Calculated properties

rhombohedral perovskite CsGeCl3
functional: DFT (LDA)
computed band gap: 0.58 eV